First-principles data

Task: estimate the r2SCAN+D3(BJ) result for ZrTa2MoS8 in Cm.
Answer: near-Fermi-level density of states (DOS, window half-width ≈ 0.4 eV) 0.479 states/eV per atom

Task: estimate the HSE06 result for triclinic W2MnMgO8 in P-1 ((2,2) superlattice) (remark: not the ground state).
Answer: average distance between Mn and its 6 nearest neighbours 2.173 Å